Computed values

compound; space group; system; theory; remark; energy of substitution [eV]
CrMn3S6; R-3; Ti substituting for Mn (site 2 of 2), 1 in 9; r2SCAN+rVV10; doubtful: it includes the strain energy of another functional's geometry; -1.96